{"compound": "VGaFe2", "space_group": "P4/mmm", "method": "SevenNet-l3i5 (machine-learned potential)", "elastic constant C44 [GPa]": 75.90, "ν_VRH": 0.392, "longitudinal sound velocity v_l (polycrystalline) [km/s]": 5.573, "v_t (polycrystal) [km/s]": 2.351, "Debye temperature from elastic wave velocities [K]": 346.1}
{"compound": "Fe2CoPt2Ni", "space_group": "P4mm", "method": "rVV10", "magnetization M [μ_B/atom]": 1.46}
{"compound": "Zr4InGeN2", "space_group": "P-6m2", "method": "DFT-PBEsol", "electron-phonon resistivity at 300 K [μΩ cm]": 32.8}
{"compound": "Cd4SnSe5", "space_group": "Imm2", "method": "DFT (r2SCAN)", "electron band mass [mₑ]": 0.58}
{"compound": "NaK3TiS4", "space_group": "P-43m", "method": "M08-SO", "computed minimum vertical band gap [eV]": 3.477}
{"compound": "TiIrRhGa", "space_group": "F-43m", "method": "DFT-PBEsol", "lowest zone-center optical phonon frequency (negative if imaginary) [1/cm]": 121.9}
{"compound": "Zn2ZrO4", "space_group": "Imma", "method": "DFT-PBEsol", "bulk elastic modulus [GPa]": 155}
{"compound": "monoclinic NiP2", "method": "DFT-PBEsol", "formation energy per atom [eV atom⁻¹]": -0.43, "lab value": "formation enthalpy -129.3 kJ/mol (298 K, relative to white phosphorus)"}
{"compound": "BaBiPO6", "space_group": "P312", "method": "PBEsol+D3(BJ)", "computed energy band gap [eV]": 1.67}
{"compound": "SrAg2Te2", "space_group": "I4/mmm", "method": "DFT-PBEsol", "computed minimum vertical band gap [eV]": 0.394}
{"compound": "ordered NaAl0.5In0.5H4", "space_group": "Amm2", "method": "r2SCAN+D3(BJ)-ATM", "highest Γ-point phonon frequency of the simulation cell [1/cm]": 1846, "mixing energy relative to NaInH4 and NaAlH4 in the Cmcm structure [meV/atom]": 2.378}
{"compound": "KMg4Sb3", "space_group": "R-3m", "system": "+1% biaxial strain in the (0001) plane", "method": "MACE-MPA-0+D3(BJ) (machine-learned potential)", "volume per atom [Å³/atom]": 29.2}
{"compound": "ZrSeTe", "space_group": "P-3m1", "method": "DFT (LDA)", "volume per atom [Å³/atom]": 25.2}
{"compound": "Mo4RhPt3", "space_group": "Amm2", "method": "hybrid DFT (HSE06)", "computed energy band gap [eV]": 0.00}
{"compound": "LaLuAg2Cu2Zn6", "space_group": "Imm2", "method": "SevenNet-l3i5 (machine-learned potential)", "volume per atom [Å³/atom]": 17.9}
{"compound": "TiCrSn2O8", "space_group": "Immm", "method": "DFT-PBEsol", "longitudinal sound velocity v_l (polycrystalline) [km/s]": 7.694, "v_t (polycrystal) [km/s]": 4.097, "Debye temperature from elastic wave velocities [K]": 612.5}